DFT results

Formula  Space group  Case  Functional  Remark  Result
trigonal ZrMo2O8 (zirconium molybdate)  P-3m1  -1% [1-100] uniaxial strain  vdW-DF-C09  doubtful  hole mass (harmonic mean over directions) 4.367 m_e
rhombohedral GaAuPdBa  R3m  constrained to the BaPdCuGa lattice  PBEsol  -  bulk modulus 75 GPa
hexagonal Mg6FeGe2  P-62m  -  r2SCAN  doubtful: the run may have ended in a false, metastable or unconverged electronic or spin state  magnetic moment 0.2 μB/atom
cubic IrZr3  Pm-3n  -  MACE-MPA-0 (machine-learned potential)  doubtful: the cell is unstable against strain in DFT  elastic constant C11 181.1 GPa; elastic constant C12 122.9 GPa; elastic constant C44 -11.90 GPa
hexagonal SnTaSe2  P63/mmc  -  BEEF-vdW  -  density of states within about 0.2 eV of the Fermi level 0.416 states/eV per atom
monoclinic Pd4Te3SeBr8  Cm  constrained to the Pd4Te3SeI8 lattice  LDA  -  computed band gap 0.8 eV
monoclinic BaSbO3  C2/m  -  HSE06  -  mean distance from the Sb site to its 6 nearest neighbours 2.124 Å
rhombohedral Ga4P3As  R3m  -  GFN1-xTB (tight binding)  -  volume 23 Å³/atom
UPd4Al  F-43m  -  HSE06  doubtful: a missing or small moment may come from starting with too little spin, or none  density of states within about 0.2 eV of the Fermi level 0.662 states/eV per atom
Sc3IrO6  R-3  -  LAK  doubtful  hole mass (harmonic mean over directions) 2.413 m_e
monoclinic Nb13CuO33  C2/m  +4.5% equibiaxial strain in (100), other strain components zero  PBEsol  -  energy relative to the unstrained cell 60.19 meV/atom; mean in-plane stress, positive in tension 12.86 GPa
tetragonal BaWO4 (barium tungstate)  I41/amd  -  LAK  -  computed smallest direct gap 4.872 eV
trigonal CeCs2I6  P-3m1  -  HSE06  -  formation energy -1.6 eV/atom
orthorhombic Zn3IrTa4  Pmmm  -  PBEsol  -  density 14.88 g/cm³; mean distance to the nearest neighbour 2.786 Å; lattice constant a 3.950 Å; lattice constant b 3.951 Å; lattice constant c 7.952 Å; mean distance from the Ta site to its first shell of neighbours 2.934 Å
rhombohedral CuKRb2Cs2P2  R-3m  -  HSE06  -  computed smallest direct gap 1.630 eV; hole mass (harmonic mean over directions) 1.506 m_e
monoclinic Ga3In2N5  Cm  -  HSE06  -  mean distance from the N site to its 4 nearest neighbours 2.036 Å